an O vacancy with added F near the interface of SiO2 on relaxed Si0.25Ge0.75(001), 0.0 Å into the amorphous SiO2 from interface 1; DFT-HSE06 (remark: one site in one model; its depth differs with its charge; not checked against measurements); F binding energy, interstitial reference 8.6 Å into the Si0.25Ge0.75 (positive = bound), EF at the Si0.25Ge0.75 midgap: 1.04 eV; binding energy (positive if bound) relative to interstitial F 8.6 Å into the Si0.25Ge0.75, Fermi level at the CBM of Si0.25Ge0.75: 1.04 eV